DFT results

r²SCAN run on Na2AmO2(BO3) (Cmcm) finished: mean atomic volume = 12.4 A^3/atom
r2SCAN+rVV10 run on Li3Pb2Cl7 (Cmc21) finished: average QTAIM atomic volume of Li = 3.9 Å3, average QTAIM atomic volume of Pb = 24.1 Å3, average QTAIM atomic volume of Cl = 32.7 Å3
r2SCAN+rVV10 run on K2TlRhBr6 (R-3) finished: dNN(Rh–Br) = 2.50 angstrom, dNN(Tl–Br) = 3.13 angstrom, dNN(K–Br) = 3.30 angstrom
r2SCAN+rVV10 run on rubidium thallium bromide Rb2Tl2Br5 (Ima2) finished: plasma frequency = 1.76 eV, root mean square (RMS) electron velocity on the Fermi surface = 6.34 ×10⁵ m/s, ρλ = 102 ×10⁻¹⁶ Ω m², min. plasma freq. = 0.63 eV, maximum plasma frequency = 2.22 eV, ρ0λ along the best axis = 67.1 ×10⁻¹⁶ Ω m²
HSE run on Ni3Co2Se8 (C2/m) finished: computed energy band gap = 0.00 eV
r²SCAN run on intermetallic La2NiIn8 (P4/mmm) finished: CIE L* = 86, a* coordinate in CIELAB color space = -2, b* value = 3, chroma in the CIE L*a*b* colour space = 3
r2SCAN+U+rVV10 run on TlVAsI6 (P312) finished: max. atomic-sphere spin moment ms = 2.66 Bohr magnetons
r²SCAN run on Ir2VSi (P4/mmm) finished: reflectivity (450 nm) = 50 %, reflectivity (550 nm) = 54 %, reflectivity (633 nm) = 50 %, reflectivity (650 nm) = 49 %